## wurtzite GaN [P63mc], B on Ga's site next to a vacancy of Ga, net spin 2 μB at charge +1 and 3 μB at charge 0
r²SCAN results
remark: the same atoms are lower as another defect; may be a broken-symmetry spin state; the spin is unsure
offset ΔQ of the potential energy curve minima for charge states +1 and 0: 1.23 amu^½ Å
largest shift in atomic position between the relaxed +1 and 0 charge states: 0.07 Å

## zincblende SiGe, vanadium in an interstitial position, an ordered alloy, net spin 3 μB at charge +2 and 4 μB at charge +1
HSE results
offset ΔQ of the potential energy curve minima for charge states +2 and +1: 0.51 amu^½ Å
largest shift in atomic position between the relaxed +2 and +1 charge states: 0.02 Å

## hafnium silicate [I41/amd], phosphorus substitutional on silicon (P_Si), net spin 1 μB at charge -2 and 0 μB at charge -3
HSE results
remark: one charge is never the lowest (negative U); it has rearranged away from the named sites
offset ΔQ of the potential energy curve minima for charge states -2 and -3: 9.20 amu^½ Å
largest shift in atomic position between the relaxed -2 and -3 charge states: 1.08 Å

## diamond cubic Si [Fd-3m], Se on Si's site next to Se on Si's site, net spin 1 μB at charge +1 and 0 μB at charge 0
r²SCAN results
remark: depends on the cell's size
offset ΔQ of the potential energy curve minima for charge states +1 and 0: 0.44 amu^½ Å
largest shift in atomic position between the relaxed +1 and 0 charge states: 0.02 Å

## monoclinic hafnium oxide, cobalt substitutional on hafnium (Co_Hf), net spin 3 μB at charge +2 and 2 μB at charge +1, in a metastable form at charge +1
HSE results
remark: the same atoms are lower as another defect; the spin is unsure
offset ΔQ of the potential energy curve minima for charge states +2 and +1: 3.41 amu^½ Å
largest shift in atomic position between the relaxed +2 and +1 charge states: 0.18 Å

## β-silicon nitride, silver in an interstitial position (Ag_i), net spin 1 μB at charge -2 and 0 μB at charge -3
DD-r²SCAN results
remark: one charge is never the lowest (negative U)
offset ΔQ of the potential energy curve minima for charge states -2 and -3: 1.21 amu^½ Å
largest shift in atomic position between the relaxed -2 and -3 charge states: 0.11 Å

## 4H-silicon carbide [P63mc], silicon self-interstitial (Si_i), net spin 1 μB at charge +1 and 0 μB at charge 0
r²SCAN results
remark: a lower state was found; one charge is never the lowest (negative U)
offset ΔQ of the potential energy curve minima for charge states +1 and 0: 0.89 amu^½ Å
largest shift in atomic position between the relaxed +1 and 0 charge states: 0.07 Å

## vacant O site near the junction of SiO2 with the (111) surface of Si, 5.6 Å into the amorphous SiO2 from interface 2, at a site bonded to 2 Si
HSE results
remark: one site in one model; one charge is only metastable; this method missed its lab check; includes rebonding
total mass-weighted displacement, +1/0: 13.4 amu^½ Å

## C vacancy near the interface of SiO2 on 4H-SiC(11-20), 0.8 Å into the 4H-SiC from interface 2, at a site bonded to 1 O + 3 Si
HSE results
remark: one site in one model; the defect moves or rebonds away from this site; includes a wider rearrangement of the stack; a charge may be bound only by the small cell; an unsure charge correction; this method missed its lab check; includes rebonding
total mass-weighted displacement, 0/-3: 15.3 amu^½ Å

## H interstitial near the amorphous Al2O3/amorphous InGa3Zn2O8 interface, 5.5 Å into the amorphous InGa3Zn2O8 from interface 2, bonded to 1 O at charge +1, bonded to 2 Ga at charge -1
HSE results
remark: one site in one model; one charge is only metastable; this method missed its lab check; includes rebonding
total mass-weighted displacement, +1/0: 9.4 amu^½ Å

## β-gallium oxide [C2/m], chromium substitutional on gallium (Cr_Ga), on the Ga site with 4 O neighbours at a mean 1.84 Å, net spin 0 μB at charge +3 and 1 μB at charge +2
HSE results
offset ΔQ of the potential energy curve minima for charge states +3 and +2: 2.15 amu^½ Å
largest shift in atomic position between the relaxed +3 and +2 charge states: 0.15 Å

## zincblende indium phosphide [F-43m], lithium substitutional on indium (Li_In), net spin 0 μB at charge 0 and 1 μB at charge -1
HISS results
offset ΔQ of the potential energy curve minima for charge states 0 and -1: 11.32 amu^½ Å
largest shift in atomic position between the relaxed 0 and -1 charge states: 1.01 Å

## interface-adjacent O vacancy in the Al2O3/4H-SiC(0001) heterostructure, 0.5 Å into the amorphous Al2O3 from interface 2, the C face, (000-1), of 4H-SiC against Al2O3, at a site bonded to 1 Al + 1 C
HSE results
remark: one site in one model; a metastable level; includes a wider rearrangement of the stack; the carrier is trapped on other atoms nearby; not converged with the cell's size; this method missed its lab check; includes rebonding
total mass-weighted displacement, 0/-1: 13.0 amu^½ Å

## bixbyite indium oxide, oxygen divacancy (V_O–V_O), net spin 1 μB at charge +3 and 0 μB at charge +2, in a metastable form at charge +3
HISS results
remark: one charge is never the lowest (negative U); the pair isn't bound at some charges
offset ΔQ of the potential energy curve minima for charge states +3 and +2: 3.17 amu^½ Å
largest shift in atomic position between the relaxed +3 and +2 charge states: 0.25 Å

## an O vacancy near the interface of Al2O3 on cation-terminated In0.5Ga0.5As(001), 4.5 Å into the amorphous Al2O3 from interface 2, the lower cation-terminated (001) face of In0.5Ga0.5As against Al2O3, at a site bonded to 3 Al
HSE results
remark: one site in one model; one charge is only metastable; a lower structure may be missing; this method missed its lab check; includes rebonding
total mass-weighted displacement, +2/0: 9.3 amu^½ Å

## zincblende gallium arsenide [F-43m], platinum substitutional on gallium (Pt_Ga), net spin 1 μB at charge 0 and 0 μB at charge -1
r²SCAN results
remark: the spin is unsure
offset ΔQ of the potential energy curve minima for charge states 0 and -1: 3.55 amu^½ Å
largest shift in atomic position between the relaxed 0 and -1 charge states: 0.15 Å